{"formula": "elementary step CHCHCHCHCH* + * → CHCHCH* + C2H2* on Al-terminated NiAl(100)", "xc": "rev-vdW-DF2", "remark": "this method missed its lab check", "activation barrier from the adsorbed reactant [eV]": 0.74}
{"formula": "ZnO", "sg": "P63mc", "case": "Na on Zn's site at the threading edge (a-type) dislocation, Burgers vector 1/3⟨11-20⟩, line along [0001], glide plane (1-100), core structure: 8 ring, one defect per 10.4 Å of line", "xc": "r2SCAN", "distance from Na to its nearest atom (at the core, charge -1) [Å]": 2.33, "Löwdin charge of Na (at the core, charge -1) [e]": 0.68, "distance of its best site from the core's centre (charge -1) [Å]": 2.1, "excess Voronoi volume of its best site in the clean core (charge -1) [%]": 3.1}
{"formula": "C_i near the SiO2/4H-SiC(0001) and (000-1) interfaces (structure model 3)", "case": "a-SiO2 on 4H-SiC(000-1) (carbon face), 0.6 Å from interface 2 into the amorphous layer, 1 C + 1 O neighbours for q = +2, 1 C + 1 H + 1 O + 1 Si neighbours for q = -2", "xc": "TASK", "remark": "one site in one model; includes a wider rearrangement of the stack; the defect moves or rebonds away from this site; a charge may be bound only by the small cell; the same calculation in HSE06 missed its lab check", "effective correlation energy U (charge -1) [eV]": -0.80}
{"formula": "5-layer stack of InSe in AbbA BccB AbbA BccB CaaC stacking", "case": "bottom-up stacking notation, uppercase anions", "xc": "HSE06 on r²SCAN+rVV10 geometries", "remark": "not checked against measurements", "valence band maximum relative to the vacuum above (at 0.09 of the way from Γ to M) [eV]": -5.874, "share of the valence band maximum on layer 1 from the bottom [%]": 9, "share of the valence band maximum on layer 2 from the bottom [%]": 24, "share of the valence band maximum on layer 3 from the bottom [%]": 33, "share of the valence band maximum on layer 4 from the bottom [%]": 25, "share of the valence band maximum on layer 5 from the bottom [%]": 9}
{"formula": "homogeneous gas reaction in which Nb(CH3)3Cl2 and Zn(C2H5)2 swap ligands to yield Nb(C2H5)(CH3)2Cl2 and Zn(C2H5)(CH3)", "xc": "ωB97X-D3(BJ)", "activation entropy at 298 K and 1 bar (from separated reactants, singlet path) [J/(mol K)]": -215.4, "zero-point contribution to the activation enthalpy (from separated reactants, singlet path) [kJ/mol]": 7.6}
{"formula": "inward diffusion of S at the Si-terminated IrSi(011) surface", "case": "axes b < a < c, 1.3 S atoms/nm², from its most stable site on the surface to that up to 2.15 Å deep", "xc": "RPBE on rescaled rev-vdW-DF2 geometries", "remark": "not checked against measurements; a whole plane shifted sideways, so it may depend on the slab's size; a lower route may have been missed; the saddle leads to a state with a displaced host atom", "overall barrier (without zero-point energy) [eV]": 4.28}
{"formula": "bixbyite In2O3", "sg": "Ia-3", "case": "Sn on In's site next to Zn on In's site, charge +1, spin 1/2, on the In site with 6 O at a mean 2.19 Å and the In site with 6 O at a mean 2.19 Å, about C1 symmetry, nucleus: Zn with 4 O at 2.01 to 2.15 Å, part of the defect, 2.63 Å from the atom with the most spin", "xc": "HSE06", "remark": "a lower, rearranged state exists", "net spin on the atom (in its Voronoi cell) [electrons]": 0.002, "net s spin on the atom (in its PAW sphere) [electrons]": -0.005, "net p spin on the atom (in its PAW sphere) [electrons]": -0.004, "net d spin on the atom (in its PAW sphere) [electrons]": 0.012}
{"formula": "TiBr4(ads) → TiBr3(ads) + Br(ads) on TiSi2(111) (C54 phase, Si termination, I precoverage 5.9 nm⁻²)", "case": "in-plane cell area 1.36 nm²", "xc": "r²SCAN+rVV10//rev-vdW-DF2", "remark": "the same calculation in rev-vdW-DF2 missed its lab check on clean surfaces' barriers; the layer has a lower arrangement that the search missed; the layer rearranges into a higher form than its reference, and a lower one may exist; only an estimate, as no saddle converged", "activation barrier from the adsorbed reactant [eV]": 0.30}
{"formula": "α-Al2O3", "sg": "R-3c", "case": "defect pair of Ga incorporated on the Al sublattice and Hf incorporated on the Al sublattice, charge 0, spin 1/2, about C3 symmetry, nucleus: Al with 6 O at 1.84 to 1.99 Å, 3.37 Å from the atom with the most spin, mean of 3 alike", "xc": "r²SCAN on HSE06 geometries", "remark": "this charge is never the stable one", "quadrupole coupling eQVzz/h of ²⁷Al [MHz]": -2.93, "net spin on the atom (in its Voronoi cell) [electrons]": 0.001}
{"formula": "gas-phase dissociative electron attachment e⁻ + CrCp(CO)(NO) → CrCp(NO)⁻ + CO", "xc": "ωB97M-V//ωB97X-D3(BJ)", "remark": "not checked against measurements; spin-contaminated", "thermochemical threshold energy at 0 K [eV]": -0.19}
{"formula": "sphalerite-type AlN with Li and Ta occupying 16.7% and 16.7% of the cation sublattice, respectively", "case": "zero external stress, random alloy modelled by one Al32Li8Ta8N48 SQS", "xc": "r2SCAN", "remark": "not checked against measurements", "energy relative to the wurtzite phase [meV per formula unit]": 42.1}
{"formula": "quartz (O2Si)", "sg": "P3221", "case": "defect pair of Mg incorporated on the Si sublattice and Li at an interstitial site, charge +1, spin 1, about C2 symmetry, nucleus: Si with 4 O at 1.60 to 1.64 Å, 3.3 Å from the atom with the most spin, mean of 2 alike", "xc": "r²SCAN on HSE06 geometries", "remark": "the ground state is unsure", "net spin on the atom (in its Voronoi cell) [electrons]": -0.001}
{"formula": "Ga-P co-doped m-Hf0.5Zr0.5O2 (P21/c), 9.38 cat% Ga and 9.38 cat% P", "case": "zero external stress, random alloy modelled by one Hf13Zr13Ga3P3O64 SQS", "xc": "LDA", "mean static permittivity (at fixed strain)": 17.6, "lowest principal static permittivity (at fixed strain)": 15.2, "middle principal static permittivity (at fixed strain)": 17.1, "highest principal static permittivity (at fixed strain)": 20.4}
{"formula": "a-InGaO (In:Ga = 1:5)", "case": "Ga atom (bonded to 5 O; 2.80 Å from the defect) at interstitial H (charge -1; as H on metal; nearest metals Ga at 1.5 Å, Ga at 2.7 Å, Ga at 2.8 Å, Ga at 2.9 Å and Ga at 3.1 Å)", "xc": "HSE06 on r²SCAN geometries", "remark": "such values missed their lab check; a learned potential made the glass; usually not the lowest form at this charge; the sign means little, as η is near 1", "quadrupole coupling C_Q of ⁷¹Ga [MHz]": -25.8}
{"formula": "bare TiN(100)", "case": "C atom (in C12H29N3Ta; bonded to N and 3 C) of the adsorbed product of the step Ta(NtBu)(NEt2)3 → Ta(NtBu)(NEt2)2* + NEt2*, coverage 0.86 per nm²", "xc": "r²SCAN+rVV10", "remark": "the product may have lower forms", "bond length C-N [Å]": 1.47, "shortest bond length C-C [Å]": 1.53, "longest bond length C-C [Å]": 1.54, "height above the adsorbate-free surface's top heavy atom [Å]": 3.2}
{"formula": "wurtzite AlN with Sr on 8.33% of the cation sites and Sn on 8.33% of the cation sites", "case": "stress-free, one quasi-random Al40Sr4Sn4N48 cell, uniform polarization reversal through the layered hexagonal structure", "xc": "r2SCAN", "remark": "the same calculation in r2SCAN+rVV10 missed its lab check; real films switch at far lower fields", "intrinsic coercive field from the path's steepest slope (forward) [MV/cm]": 34.4, "intrinsic coercive field from the path's steepest slope (backward) [MV/cm]": 33.2}
{"formula": "amorphous phase of In-Ga-Zn-O with 5:1:3 cation stoichiometry", "case": "Zn atom (neighbours O at 1.92, 1.95 and 1.98 Å; H at 1.77 Å; nearest metal In at 2.98 Å; 1.76 Å from the defect) at an O vacancy holding one H (charge -1; as H on metal; the missing O was bonded to 4 In; nearest metals In at 1.7 Å, In at 1.8 Å, In at 2.2 Å, In at 2.4 Å and Zn at 3.2 Å)", "xc": "LAK ΔSCF on r²SCAN geometries", "remark": "not checked against measurements; a learned potential made the glass; it may ionize in a larger cell; metals trap two of the electrons, and in HSE06 such forms are almost never as stable as charge +1; without the cell's charged background, about 0.2 eV higher per unit of positive charge", "core-level Zn 2p binding-energy shift (relative to its element's mean in the defect-free film) [eV]": -0.22}
{"formula": "m-HfO2", "case": "defect pair of N incorporated on the O sublattice and Nb incorporated on the Hf sublattice, global-minimum configuration found for each charge state", "xc": "HSE06", "remark": "the supercell may bias an open shell's anisotropy; not checked against measurements", "lowest principal value of the elastic dipole (positive if it expands the crystal) (charge -1, Fermi level at the valence band top) [eV]": -2.6, "middle principal value of the elastic dipole (positive if it expands the crystal) (charge -1, Fermi level at the valence band top) [eV]": -1.5, "highest principal value of the elastic dipole (positive if it expands the crystal) (charge -1, Fermi level at the valence band top) [eV]": 3.8}
{"formula": "gas-phase conversion of Hf(NH2)I3 to Hf(NH2)2I2 via protonolysis by NH3 with release of HI", "xc": "ωB97X-D3(BJ)", "Hf-N distance (new bond in the first product) [Å]": 2.01, "Hf-N Mayer bond order (new bond in the first product)": 1.22, "Hirshfeld charge on the Hf in the first product [e]": 0.61, "H-I distance (new bond in the second product) [Å]": 1.61, "H-I Mayer bond order (new bond in the second product)": 0.99}
{"formula": "HI* → H* + I* on F-precovered Ru(0001) (11.8 F/nm²)", "case": "in-plane cell area 1.02 nm²", "xc": "RPBE//rev-vdW-DF2", "remark": "not checked against measurements", "reaction energy (each species adsorbed separately) [eV]": -0.89}
{"formula": "hexagonal La2O3", "sg": "P-3m1", "case": "N on O's site next to N on O's site, charge +3, spin 1/2, on the O site with 4 La at a mean 2.39 Å and the O site with 4 La at a mean 2.39 Å, about Ci symmetry, nucleus: La with 6 O at 2.34 to 2.71 Å and 1 N at 2.98 Å, 2.98 Å from the atom with the most spin, mean of 2 alike", "xc": "r²SCAN on HSE06 geometries", "remark": "the isotropic part lacks core polarization", "isotropic ¹³⁹La hyperfine coupling a [MHz]": -4.78, "axial ¹³⁹La hyperfine coupling b (A∥ = a + 2b) [MHz]": 0.32}
{"formula": "amorphous In-Zn oxide (In:Zn = 5:1)", "case": "O atom (bonded to 4 In at 2.14 to 2.22 Å) (the higher in coupling of 2 such), defect-free, quenched sample 3", "xc": "LAK on r²SCAN geometries", "remark": "such values missed their lab check; a learned potential made the glass", "quadrupole coupling C_Q of ¹⁷O [MHz]": 1.71}
{"formula": "a-InGaO (In:Ga = 1:1)", "case": "Ga atom (with a share of the trapped electrons; neighbours O at 1.83, 1.85 and 1.85 Å; nearest metal In at 2.79 Å; 1.63 Å from the defect) at an O vacancy with one H 4.3 Å away (charge -1; as H on metal; the missing O was bonded to 1 In and 2 Ga; the metals nearest to the vacant site are Ga at 1.6 Å, Ga at 1.7 Å, In at 1.8 Å, Ga at 2.7 Å and Ga at 4.2 Å)", "xc": "r²SCAN ΔSCF", "remark": "not checked against measurements; a learned potential made the glass; metals trap two of the electrons, and in HSE06 such forms are almost never as stable as charge +1; without the cell's charged background, about 0.2 eV higher per unit of positive charge", "core-level Ga 2p binding-energy shift (relative to its element's mean in the defect-free film) [eV]": -0.54}
{"formula": "a-InZnO (In:Zn = 1:1)", "case": "O vacancy holding one H (charge 0; with one electron trapped on metals)", "xc": "r2SCAN", "remark": "not checked against measurements; a learned potential made the glass; such forms are almost never the stable ones; some sites may ionize in a larger cell; some sites have a separate and much higher structure than the next lower charge's", "standard deviation of the whole ESR pattern from In, Ga and H hyperfine splittings (mean over 6 sites) [mT]": 287.8, "standard deviation of the whole ESR pattern from In, Ga and H hyperfine splittings (lowest of 6 sites) [mT]": 4.8, "standard deviation of the whole ESR pattern from In, Ga and H hyperfine splittings (highest of 6 sites) [mT]": 726.1, "scatter (1σ) of the standard deviation of the whole ESR pattern from In, Ga and H hyperfine splittings (over 6 sites) [mT]": 238.8}
{"formula": "a-GaZnO (Ga:Zn = 1:1)", "case": "O atom (bonded to 4 Zn; 3.37 Å from the defect) at an O vacancy (charge 0; the missing O was bonded to 1 Ga and 3 Zn; nearest metals Zn at 1.5 Å, Zn at 1.6 Å, Zn at 1.9 Å, Ga at 1.9 Å and Zn at 3.7 Å)", "xc": "LAK on r²SCAN geometries", "remark": "such values missed their lab check; a learned potential made the glass", "quadrupole coupling C_Q of ¹⁷O [MHz]": -2.00}
{"formula": "the reaction Ti(CH3)2Cp2(g) + 11 AlH3(N(CH3)3)(g) → Al3Ti(s) + AlCp(g) + 7 AlH2(CH3)(g) + 11 N(CH3)3(g) + 9/2 H2(g)", "xc": "ωB97M-V with measured sublimation enthalpies and rev-vdW-DF2's formation energy of the solid", "remark": "this method missed its lab check", "reaction enthalpy at 298 K [eV]": 5.11}
{"formula": "zinc blende CdTe", "sg": "F-43m", "case": "Te vacancy defect, global-minimum configuration found for each charge state", "xc": "HSE06", "remark": "not checked against measurements", "change in formation energy at a hydrostatic volume change of -1.5% (charge 0) [meV]": -90, "change in formation energy at a hydrostatic volume change of +1.5% (charge 0) [meV]": 65, "change in formation energy at -2% biaxial strain in the (001) plane in the most favourable orientation (charge 0) [meV]": -158, "change in formation energy at +2% biaxial strain in the (001) plane in the most favourable orientation (charge 0) [meV]": 22, "change in formation energy at -1% strain under uniaxial stress along [110] in the most favourable orientation (charge 0) [meV]": -67, "change in formation energy at +1% strain under uniaxial stress along [110] in the most favourable orientation (charge 0) [meV]": -2}
{"formula": "fragmentation of an isolated AuCl(PF3) molecule into AuCl⁻ and PF3 upon electron attachment", "xc": "CCSD(T)//ωB97X-D3(BJ)", "remark": "not checked against measurements", "thermochemical threshold energy at 0 K [eV]": 0.22}
{"formula": "SiF4* → SiF3* + F* on a RuSi(110) slab (CsCl type, Ru/Si-terminated) with a preadsorbed F coverage of 12.3 nm⁻²", "case": "in-plane cell area 0.97 nm²", "xc": "RPBE//rev-vdW-DF2", "remark": "the layer has a lower arrangement that the search missed; the surface itself rearranges; counts from the reactant's rearranged layer; may include a further rebuilding of the surface", "energy of the transition state relative to the gas-phase reactant [eV]": 3.00}
{"formula": "bare β-Si3N4(10-10)", "case": "surface Si atom (bonded to 3 N, and to Cl of the adsorbate; 0.4 Å above the adsorbate-free surface's top heavy atom) beside reacted SiMe3Cl (split into C3H9Si (on N) and Cl (on Si)), coverage 0.76 per nm²", "xc": "r²SCAN+rVV10", "remark": "other products may be lower", "shortest bond length Si-N [Å]": 1.69, "longest bond length Si-N [Å]": 1.75, "bond length Si-Cl (to the adsorbate) [Å]": 2.05}
{"formula": "clean, fully strained Si0.75Ge0.25(001)-2×1, lattice-matched in plane to Si (strain −1.0%)", "case": "reaction Ga (adatom) + Si (top layer) → Ga (top layer) + Si (adatom) (an adatom's exchange into the top layer), A = 2.36 nm² per surface cell", "xc": "RPBE//r²SCAN+rVV10", "remark": "not checked against measurements; a bare dimer is flat rather than buckled in some state; one random arrangement of the alloy", "reaction energy [eV]": 0.69}
{"formula": "reaction MoF5(gas) + 13/4 SiH3N(CH3)2(gas) ⟶ MoSi2(solid) + 5/4 SiF4(gas) + 13/4 HN(CH3)2(gas) + 13/4 H2(gas)", "xc": "rev-vdW-DF2", "remark": "this method missed its lab check, putting depositions too far uphill", "electronic reaction energy [eV]": -6.75, "reaction free energy with each gas at 1 bar (200 °C) [eV]": -8.12, "reaction free energy with each gas at 1 bar (300 °C) [eV]": -8.43, "reaction free energy with each gas at 1 bar (400 °C) [eV]": -8.73}